At the r2SCAN molecular dynamics level, the recoil ejection of Al(NH2) from the surface of AlN(0001), with NH2 on three in four of the top Al atoms and NH3 on the rest (kick along the outward normal to the group Al(NH2) as a whole, which has 3 Al-N bonds to the surface and whose Al lies 2.42 Å below the highest atom, 1.00 nm² cell at 0 K, one trajectory after a recoil of 13.92 eV, the departing fragment being the kicked atoms with any ligands that hung on them, less any that have broken away) (remark: may be off, as the trajectory didn't conserve energy well) shows a force pulling the departing fragment back (at 6.83 fs) of 5.39 eV/Å, a force pulling the departing fragment back (at 13.69 fs) of 7.04 eV/Å, a force pulling the departing fragment back (at 22.43 fs) of 6.63 eV/Å, a force pulling the departing fragment back (at 34.38 fs) of 4.95 eV/Å, a force pulling the departing fragment back (at 50.88 fs) of 1.29 eV/Å and a force pulling the departing fragment back (at 73.38 fs) of 1.48 eV/Å.

At the PBE0-D3(BJ)//ωB97X-D3(BJ) level, the product complex of the gas-phase protolysis Al(CH3CH(CH3)O)(CH3)2 + HBr → Al(CH3)2Br + CH3CH(CH3)OH (S = 0) (remark: not checked against measurements) shows an enthalpy at 298 K relative to the separated reactants of -135.7 kJ/mol.

At the r²SCAN level, an O atom (bonded to 4 Zn; 2.10 Å from the defect) at interstitial H (charge -1; as a hydroxyl; nearest metals Zn at 2.4 Å, Zn at 2.5 Å, Zn at 2.6 Å, Zn at 2.6 Å and Zn at 2.8 Å) in gallium zinc oxide (amorphous, 1 Ga per 5 Zn) (remark: not checked against measurements; a learned potential made the glass; it may ionize in a larger cell; metals trap two of the electrons, and in HSE06 such forms are almost never as stable as charge +1; includes a lasting rearrangement of the glass; without the cell's charged background, about 0.2 eV higher per unit of positive charge; with the core hole its sign may differ) shows an initial-state O 1s binding-energy shift (relative to its element's mean in the defect-free film) of 0.13 eV and an initial-state O 1s binding-energy shift (relative to the same atom without the defect) of 0.17 eV.

At the LAK on r2SCAN geometries level, a Zn atom (bonded to 4 O at 2.00 to 2.02 Å) in indium zinc oxide (amorphous, 2 In per 1 Zn) (no defects, quench #8) (remark: such values missed their lab check; a learned potential made the glass) shows a quadrupole coupling C_Q of ⁶⁷Zn of 11.4 MHz.

At the PBEsol on rescaled r2SCAN geometries level, He migration by the interstitial mechanism in ScAl (Pm-3m) (remark: not checked against measurements) shows a migration barrier for diffusion in three dimensions (without zero-point energy) of 0.38 eV and a migration barrier for diffusion in three dimensions (with zero-point energy from r2SCAN) of 0.36 eV.

At the r²SCAN level, positive (interstitial-type) Frank partial with an Pd interstitial in cubic silicon (Fd-3m) (Burgers vector 1/3⟨111⟩, line along ⟨110⟩, fault plane (111), core structure: 5/7 ring, with every atom fourfold, one defect per 15.4 Å of line) shows a distance from Pd to its nearest atom (in the bulk, charge 0) of 2.46 Å, a Löwdin charge of Pd (in the bulk, charge 0) of 0.43 e and a relaxation volume (in the bulk, charge 0) of 7.8 Å³.

According to PBEsol on HSE06 geometries, La on Al's site next to Zr on Al's site in alpha-Al2O3 (R-3c) (charge -1, spin 1, about C1 symmetry, nucleus: O with 2 Al at 1.72 to 1.80 Å, 1 Zr at 2.13 Å and 1 La at 2.16 Å, 2.13 Å from the atom with the most spin) has an isotropic ¹⁷O hyperfine coupling a of 2.71 MHz, an axial ¹⁷O hyperfine coupling b (A∥ = a + 2b) of 1.03 MHz, a quadrupole coupling eQVzz/h of ¹⁷O of 3.08 MHz and a net spin on the atom (in its Voronoi cell) of 0.079 electrons.

According to LAK on r2SCAN geometries, a Ga atom (bonded to 5 O; 3.15 Å from the defect) at an O vacancy holding two H (charge +2; as one H on metal and a hydroxyl; the missing O was bonded to 3 Ga; nearest metals Ga at 1.6 Å, Ga at 2.6 Å, Ga at 3.0 Å, Ga at 3.3 Å and Ga at 3.3 Å) in amorphous Ga-Zn oxide (Ga:Zn = 5:1) (remark: such values missed their lab check; a learned potential made the glass; the sign means little, as η is near 1) has a quadrupole coupling C_Q of ⁷¹Ga of 9.3 MHz.

At the ωB97X-D3(BJ) level, the gas-phase abstraction Ni(Me-amd)2 + OH → Ni(CH3NC(CH2)NCH3)(Me-amd) + H2O (Me-amd: N,N'-dimethylacetamidinate) shows a C-H distance (reacting bond in the first reactant) of 1.10 Å, a C-H Mayer bond order (reacting bond in the first reactant) of 0.94, a Hirshfeld charge on the Ni in the first reactant of 0.18 e and a Hirshfeld charge on the C at the reaction site in the first reactant of -0.10 e.

At the harmonic transition-state theory on RPBE//rev-vdW-DF2 level, the reaction Rh(C2H4)2(acac)* → Rh(CH3C(O)CHC(CH2)O)(C2H4)2* + H* on Rh(211) precovered with 7.9 O per nm² (1.78 nm² cell, acac: acetylacetonate) (remark: the surface itself rearranges; any barrier to entering the layer is left out; may be too fast, as any rise to the separated fragments isn't counted) shows a log10 of the reaction probability per collision from the gas (300 °C, if the layer doesn't block it) of -26.0.

According to PBEsol (partly with r2SCAN force constants) + T-matrix and Boltzmann transport, Be on Ga's site in ZnInGaO4 (R3m) (ordered model, charge +1, no free-carrier scattering, 1e20 defects/cm³, 300 K, relaxation-time approximation) (remark: the same calculation in r2SCAN missed its lab check on dopants that give free carriers; the defect's scattering is probably a little low; the real, disordered material conducts heat much less well) has a phonon frequency (below which 50% of the heat is carried) of 1.3 THz and a phonon mean free path (below which 50% of the heat is carried) of 230 nm.

According to r2SCAN+rVV10, the reaction Si-O + NH3 → Si-NH2 + H-O of one molecule with one Si-O bond in amorphous ZrSiO4 network (at one 1.68 Å bond picked for a low product, with the attacked Si bonded to 4 O, and the leaving O to 1 Si and 2 Zr at angles of 101° and 129° to the bond, in the product) (remark: a learned potential made the glass; other bonds change too) has a distance from the attacked Si to the leaving O of 3.07 Å, a distance from the attacked Si to the molecule's N of 1.75 Å, a distance from the molecule's N to the transferred H of 5.39 Å and a distance from the leaving O to the transferred H of 0.99 Å.

At the HSE06 (partly with r2SCAN force constants) + T-matrix and Boltzmann transport level, an Al-on-C substitution (Al_{C}) in 4H-silicon carbide (P63mc) (Al_C(h) in 4H, charge state +3, 2 unpaired e⁻, off-center, interstitial–vacancy-pair-like, phonon scattering by free carriers omitted, N = 1×10^20 cm^-3, orientationally averaged) (remark: the same calculation in r2SCAN missed its lab check on dopants that give free carriers; the defect's scattering is probably a little low; leaves out scattering by the defect's spin or reorientation; from a small supercell, whose images affect the defect strongly) shows a reduction of the lattice thermal conductivity at 300 K of 65 % and an added thermal resistivity at 300 K of 3.9 m K/kW.

According to HSE, N vacancy close to the GaN(0001)/HfO2 interface (1.5 Å into the GaN from interface 1, the Ga face, (0001), of GaN against HfO2, total charge +1, reaction: the N vacancy + H2 → 2 H on its cations) (remark: one path at one site in one model; a doubtful saddle; may include a change elsewhere in the stack; no saddle lies above both ends; more than one step, with one saddle converged; the path dips below its end; not checked against measurements) has a reverse barrier of 1.94 eV.

According to r2SCAN-D4/SMD//B3LYP-D4, the oxidation of the Ge–Si bond in GeH(SiH3)2-SiH3 (a cluster model of SiGe) by aqueous H2O2 in the presence of HCl (one-step oxidation by 1 molar preassociated etchant with 3 added explicit waters) (remark: this method missed its lab check; another saddle is lower in this method; ωB97M-V's barriers for Ge and SiGe are far above those from measured etch rates) has a Gibbs energy barrier at 25 °C (largest rise from the reactants or any minimum reached first) of 93.5 kJ/mol and a log10 of the Eyring rate per bond in s⁻¹ (25 °C, 1 mol/L of preassociated etchant) of -3.6.

At the DD-r2SCAN level, a pair made of a Sr-on-Hf substitution and a C-on-O substitution (Sr_{Hf}–C_{O}) in orthorhombic hafnium oxide (Pca21) (lowest formation energy configuration for each q) (remark: not checked against measurements) shows a relaxation volume (charge 0) of 14.0 Å³, a slope of the formation energy with tensile biaxial strain in the (001) plane (charge 0) of -170 meV/% and a slope of the formation energy with tensile strain under uniaxial stress along [100] (charge 0) of -36 meV/%.